Computed values

clean (10$\bar{1}$0) facet of AlN, ordered monolayer of the thiol C6HF5S (R-SH → RS* + H*, R = pentafluorophenyl, H* on a surface anion), 3.24 molecules per nm², 2 per cell; BEEF-vdW on rev-vdW-DF2 geometries (remark: this kind of calculation missed its lab check; such changes were mostly too negative); work function change upon coating (vacuum level shift, no band bending): 0.71 eV
($\bar{1}$11) face of bare monoclinic ZrO$_{2}$, ordered monolayer of the phosphonic acid C6H2F5O3P (R-PO(OH)2 → RPO3H* + H*, R = pentafluorophenyl, H* on a surface anion), 3.38 molecules per nm², 3 per cell; rev-vdW-DF2 (remark: this kind of calculation missed its lab check; such changes were mostly too negative; protons moved, so the layer isn't quite the equation's product); work function change upon coating (vacuum level shift, no band bending): 0.35 eV